DFT results

Zn6Ag5Au (Cmmm), (010) surface plane, 6.6 Å film; PET-OMat-S (machine-learned potential); γ_surf 0.72 J/m²
In2GeSiO7 (Cm), neutral vacant Si site, 44-atom cell; HSE06; calculated widest band gap in the vicinity of the Fermi level 2.407 eV; calculated highest occupied to lowest unoccupied eigenvalue gap 2.407 eV; M_tot per cell 2 Bohr magnetons; maximum spin magnetic moment on a single atom 0.775 Bohr magnetons
La3Cu (P4/mmm), (110) surface, 10.3 Å film; r2SCAN+SOC; vacuum work function 2.74 eV
RhIn3 (Pnma); r²SCAN; E_f -0.36 eV/atom
MoTiSe4 (Cm), atomically thin sheet, 4 layers; r2SCAN+D3(BJ); calculated E_gap 0.00 eV
CrAsTe (P213), (001) surface plane, 6.3 Å film; r²SCAN (remark: doubtful: it includes the strain energy of another functional's geometry); γ_surf 0.63 J/m²
Cu2AuMg (I4/mmm); PBEsol; electronic density of states near the Fermi level (within about 0.2 eV) 0.294 states/eV per atom; average Fermi velocity 10.87 10⁵ m/s
Hf2Pd9Bi (P4/mmm), neutral Pd vacancy (site 3 of 4), 24-atom cell, from the pure elements; r²SCAN; formation energy E_f 2.26 eV
rocksaline MoMgN2, Mo-site Er, 1 in 8; PBEsol (remark: doubtful); M_tot per cell 3.441 Bohr magnetons; maximum spin magnetic moment on a single atom 2.891 Bohr magnetons
Pt2Ni (I4/mmm), (001) surface, 11.0 Å film; rVV10; electronic density of states near the Fermi level (within about 0.2 eV) 1.300 states/eV per atom; spin polarisation near the Fermi level -51.03 %; maximum spin magnetic moment on a single atom 0.933 Bohr magnetons; atomic orbital magnetic moment (most magnetic element) 0.019 Bohr magnetons
Cs2Ca2PAs (P4mm), Ag substituting for Ca, 1 in 8; HSE06 (remark: doubtful: it includes the strain energy of another functional's geometry); energy of substitution 2.86 eV
Sc6As2S (C2/m); BEEF-vdW (remark: doubtful: it includes the strain energy of another functional's geometry); E_f -1.05 eV/atom
HgZnSeTe (Pmn21), (110) surface, 7.7 Å film; PBEsol; EA 4.18 eV
VMo3Te8 (P-6m2), neutral vacant Te site (site 3 of 4), 36-atom cell; r²SCAN; M_tot per cell 5.065 Bohr magnetons; maximum spin magnetic moment on a single atom 1.261 Bohr magnetons
GeSSe (Pccm); HSE06+D3(BJ); calculated E_gap 2.17 eV
ZrGe2N4 (R3m), Ge-site Ga (3-fold site), 1 in 8; DD-RSH-CAM (remark: doubtful: the moment doesn't fit the electron count, so bands are partly filled on this k-mesh); calculated widest band gap in the vicinity of the Fermi level 2.038 eV; calculated highest occupied to lowest unoccupied eigenvalue gap 0.000 eV; M_tot per cell 0.750 Bohr magnetons; maximum spin magnetic moment on a single atom 0.066 Bohr magnetons
Cs2AgF5 (P4/mmm), Ba substituting for Cs, 12.5% Ba; TM (remark: doubtful: the cells may be in different spin or electronic states, so their differences needn't come from the stated change); M_tot per cell 5 Bohr magnetons; maximum spin magnetic moment on a single atom 0.595 Bohr magnetons
Al3PdRh2Hf3 (P-62m), (10-10) surface plane, 18.5 Å film; HSE06; electronic density of states near the Fermi level (within about 0.2 eV) 0.459 states/eV per atom
Ti2V2N (P4/mmm); HSE06; Debye temperature Θ_D from the average sound velocity 616.6 K
BiGaO3 (Pmc21), neutral O vacancy (site 1 of 3), 30-atom cell, from the pure elements; HSE06; formation energy E_f 4.33 eV
Ga2Mg5Ba (Immm), (100) surface plane, 11.2 Å film; mBEEF (remark: doubtful: it includes the strain energy of another functional's geometry); γ_surf 0.80 J/m²
Cu2RuBa3O9 (P-3m1); BEEF-vdW; electronic density of states near the Fermi level (within about 0.4 eV) 0.495 states/eV per atom; spin polarisation near the Fermi level 37.38 %; maximum spin magnetic moment on a single atom 0.824 Bohr magnetons
Sc4GeAs2Se (P2/m), Sc-site Ti (next to 3 As, 1 Ge and 2 Se), 25% Ti; r2SCAN+SOC; electronic density of states near the Fermi level (within about 0.4 eV) 0.355 states/eV per atom
beta-tungsten silicide, Si-site Be, 1 in 18; r²SCAN; length of lattice vector a 4.601 angstrom; lattice constant c 6.503 angstrom; average nearest-neighbor distance at the 10-coordinate dopant site 2.575 angstrom; ΔV_atom/V_atom -0.694 %